First-principles data

- CdAuP3 in C2/m, -1% biaxial strain in the (010) plane: PBE+D3(BJ) DOS(E_F) 0.215 states/eV per atom
- hexagonal Mo3NbN4 in P-6m2: revPBE DOS(E_F) 0.329 states/eV per atom